Computed values

[r²SCAN] amorphous InGaZnO4 (cooled at 3 K/ps), In atom (bonded to 6 O at 2.09 to 2.31 Å), defect-free, quenched sample 4 (remark: such values missed their lab check, which had only other elements; a learned potential made the glass): C_Q (e²qQ/h) of ¹¹⁵In = 127 MHz, EFG tensor asymmetry = 0.86